A Cl atom (in ClH2Si; bonded to Si, and to Pt of the surface) of the adsorbed product of the step SiH2Cl2 → SiH2Cl* + Cl* on pristine platinum (111) substrate (θ = 0.94 nm⁻²) was studied in r2SCAN+rVV10 (remark: the program warned about the relaxation's electronic state; the product may have lower forms), where its bond distance R(Cl–Si) equals 2.15 Å, its adsorbate–substrate bond distance d(Cl–Pt) equals 2.60 Å and its z coordinate relative to the highest non-hydrogen atom of the slab without adsorbate equals 2.6 Å.
Within r2SCAN+rVV10, a Cl atom (bonded to Si, and to W of the surface; one of 2 alike) of intact adsorbed Si(nPr)Cl3 on pristine tungsten (110) substrate (θ = 0.88 nm⁻²) (remark: at best metastable, as a reacted form is lower) is found to have a bond distance R(Cl–Si) of 2.08 Å, an adsorbate–substrate bond distance d(Cl–W) of 2.75 Å and a z coordinate relative to the highest non-hydrogen atom of the slab without adsorbate of 2.8 Å.
A Cl atom (in Cl3Si; bonded to Si; one of 3 alike) of reacted SiHCl3 (split into Cl3HOSi (with OH from the slab, with no bond to the surface) and H (on Si)) on Si0.5Ge0.5(100) with Si–OH and Ge–H on every dimer, alternating sides along the dimer row (θ = 0.82 nm⁻²) was studied in r2SCAN+rVV10 (remark: one random arrangement of the alloy; other products may be lower), where its bond distance R(Cl–Si) equals 2.04 Å and its z coordinate relative to the highest non-hydrogen atom of the slab without adsorbate equals 2.0 Å.